formula  symmetry  method  result
WSiC₂  P3m1  LDA  density of states within about 0.4 eV of the Fermi level 0.354 states/eV per atom
ZrSnS₄  P2/m  r2SCAN+rVV10  calculated band gap 0.26 eV